Task: estimate the r2SCAN+rVV10 result for a single Ir adatom on Ge(100)-(2×1), with one H on each dimer atom (including any reaction with the surface) (remark: this method missed its lab check; it reacts with the surface, and a lower structure may well be missing).
Answer: E$_b$ = E$_{slab}$ + E$_{atom}$ − E$_{slab}$+atom 5.14 eV

Task: estimate the DFT-r2SCAN result for interstitial O at the (112)[1-10] symmetric tilt grain boundary in θ-CuAl2 (most stable site, one solute atom per 0.83 nm²).
Answer: r$_{min}$(O–Al) measured from the solute 1.77 Å and V$_{Voronoi}$ of the O solute 12.0 Å³

Q: What does LAK on r2SCAN geometries give for an O atom (bonded to 3 In at 2.07 to 2.10 Å) in amorphous indium gallium zinc oxide with an atomic ratio of In:Ga:Zn = 10:1:1 (sample 2, generated by quenching, no defect introduced) (remark: such values missed their lab check; a learned potential made the glass)?
A: The C_Q (e²qQ/h) of ¹⁷O is 4.81 MHz.

Task: estimate the HSE06-D3(BJ) result for the band of the scissor of NH2 bonded to Al (4 modes per cell) at the reacting site after the step N-H* + HfCl4 → N-HfCl3* + HCl on AlN(10-10), with one NH2 on each top Al and one H on each top N (0.9 nm² cell) (remark: not checked against measurements; the product may have lower forms).
Answer: absolute IR intensity A per cell (E-field perpendicular to the surface) 41 km/mol

Q: What does PBEsol + spin-orbit coupling + Landauer transport give for the Σ97 (978)[11-2] symmetric tilt grain boundary in bcc W (remark: the same calculation in r2SCAN missed its lab check)?
A: The Sharvin-corrected specific resistance is 1.51 fΩ m², the electron reflection coefficient R (mean) is 54.3 % and the area-normalized Landauer conductance is 0.3610 ×10¹⁵ S/m².

Q: What does DFT-PBEsol give for Hf$_{0.5}$Zr$_{0.5}$O$_2$:Ce (Pca2₁, Ce on 12.5% of cation sites) ((111) film, +2% epitaxial strain, one Hf$_{14}$Zr$_{14}$Ce$_4$O$_{64}$ SQS supercell) (remark: not checked against measurements)?
A: The ε$_r$^S (static, mean) is 29.9, the static dielectric constant perpendicular to the film plane at constant strain is 28.1, the one third of the trace of the optical dielectric tensor is 5.66, the long-axis (a) static dielectric constant, strain-clamped is 24.9, the ε$_{22}$(0), electronic plus ionic, at fixed strain is 32.2 and the clamped static relative permittivity along the polar axis c is 32.7.

Task: estimate the harmonic transition-state theory on optB88-vdW//rev-vdW-DF2 result for the surface reaction CH$_2$NH* → CHNH* + H* on the Si-terminated PtSi(011) surface (axes b < a < c) (remark: the same calculation in rev-vdW-DF2 missed its lab check on barriers).
Answer: log10 of the rate constant of the forward reaction in s⁻¹ at 200 °C 0.8, log10 of the rate constant of the forward reaction in s⁻¹ at 300 °C 2.8, log10 of the rate constant of the forward reaction in s⁻¹ at 400 °C 4.3, log10(k$_{rev}$/s⁻¹) at 300 °C, per site at unit coverages 6.1 and log10 of the reaction probability per gas-surface collision at 300 °C 0.0

Task: estimate the r2SCAN + a Boltzmann size-effect model result for CrB-type tantalum monoboride ((100) single crystal, in-plane transport perpendicular to [001], fully diffuse surface scattering (p = 0)) (remark: not checked against measurements; its bulk resistivity comes from a calculation that missed its lab check).
Answer: 295 K resistivity of a 5 nm-thick film 18.1 micro-ohm cm, 295 K resistivity of a 10 nm-thick film 13.4 micro-ohm cm and 295 K resistivity of a 20 nm-thick film 10.8 micro-ohm cm

Task: estimate the DFT-HSE06 result for interstitial O in non-crystalline In-Zn oxide of metal ratio In:Zn = 2:1 (site relaxing to a peroxide at q = 0, d(O–In) = 2.20, 2.26 Å on the first O and 2.18, 2.26, 2.31 Å on the second) (remark: a learned potential made the glass; not checked against measurements, and a related check on crystals missed; one site in one model).
Answer: transition level (2-/0) above E$_v$ 1.50 eV

Task: estimate the B2GP-PLYP-D3(BJ)//ωB97X-D3(BJ) result for the electron-induced loss of a singly charged chlorine cation from gas-phase RhCl(PF3)2 leaving neutral Rh(PF3)2 and 2 free electrons (remark: not checked against measurements).
Answer: thermodynamic threshold energy at 0 K 16.58 eV

Q: What does transition-state theory on HSE06-D3(BJ)//r2SCAN+rVV10 give for tricarbonyl(trimethylenemethane)ruthenium adsorbed on a full inhibitor layer of (tert-butyl)(dimethylamino)dimethylsilane (bound by SiMe2(tBu)(NMe2) + H* → SiC6H15* + C2H7N; 2.1 per nm²), less one molecule per cell, on a-SiO$_2$ (4.1 OH/nm²) (in-plane cell area 1.45 nm², pressure of the gas 10 Pa) (remark: not checked against measurements; one patch of a glass that a learned potential made; the slab has a lower form; with estimated vibrations)?
A: The lg θ$_{eq}$ for molecular adsorption at 250 °C, with no reactions considered is -7.9.

Task: estimate the DD-RSH-CAM result for platinum at an interstitial site in tetragonal tin monoxide.
Answer: d$_{min}$(Pt–Sn), q = 0 2.48 Å